First-principles data

When C on O's site in monoclinic HfO2 (P21/c) (on the O site with 4 Hf neighbours at a mean 2.20 Å, net spin 1 μB at charge -1 and 0 μB at charge -2) is calculated with DFT (r2SCAN) (remark: one charge is never the lowest (negative U); such energies were too low in their lab check), the vertical PL energy, conduction band electron captured by the defect at q = -1 is 1.39 eV and the vertical electron photoionization energy of the defect in charge state -2 is 3.21 eV.